Calculated properties

When a Se vacancy with added O near the interface of amorphous HfO2 on monolayer WSe2 (1.6 Å into the monolayer WSe2 from interface 1) is calculated with TASK (remark: one site in one model; one charge is only metastable; the same calculation in HSE06 missed its lab check), the defect level (0/-2) above the valence band edge of monolayer WSe2 is 1.99 eV.